Computed values

cyclo-CH(CH2CH3)CH2CH2CH2CH2 adsorption structure on Mo(110) / rev-vdW-DF2 (remark: this method missed its lab check on binding energies) / harmonic free energy of adsorption at 10 Pa (200 °C): 0.43 eV / harmonic free energy of adsorption at 10 Pa (300 °C): 0.69 eV / harmonic free energy of adsorption at 10 Pa (400 °C): 0.94 eV
chd adsorbed on Si-terminated C49-TiSi2(021) (axes a < c < b), chd: 1,3-cyclohexadiene / r2SCAN+rVV10//rev-vdW-DF2 (remark: the same calculation in rev-vdW-DF2 missed its lab check on binding energies) / harmonic free energy of adsorption at 10 Pa (200 °C): -0.21 eV / harmonic free energy of adsorption at 10 Pa (300 °C): 0.08 eV / harmonic free energy of adsorption at 10 Pa (400 °C): 0.35 eV